HSE06+BSE run on rhombohedral strontium bismuth titanium oxide (SrBi2TiO6) in R3, #146 finished: binding energy E_bind of the lowest momentum-direct exciton = 0.603 eV, optical gap (lowest bright exciton) = 3.466 eV, strong optical absorption onset E_onset at 10 μm⁻¹ = 3.342 eV, optical reflectance for 589 nm light = 19.39 %, n at 589 nm = 2.574
HSE06+BSE run on cubic sodium strontium tantalum oxide (NaSr4Ta3O12) in Im-3m, #229 finished: binding energy E_bind of the lowest momentum-direct exciton = 1.004 eV, optical gap (lowest bright exciton) = 3.942 eV, refractive index at 589 nm including excitonic effects = 2.095
HSE06+BSE run on orthorhombic N (elemental nitrogen) in Immm, #71, pressurized to 3 GPa finished: binding energy E_bind of the lowest momentum-direct exciton = 5.149 eV, optical gap (lowest bright exciton) = 7.451 eV, refractive index at 589 nm including excitonic effects = 1.518 [experiment: N2 (solid) at ambient pressure: refractive index 1.22 (4 K)]
HSE06+BSE run on C8H12N4 in P-1 finished: binding energy E_bind of the lowest momentum-direct exciton = 3.662 eV